First-principles data

Crystal; Symmetry; experimental value; Theory; Theoretical smallest direct gap [eV]
BeSe; P-3m1, No. 164; BeSe (zincblende, F-43m): smallest direct gap 5.5 eV (direct gap at zone centre); B1WC; 5.112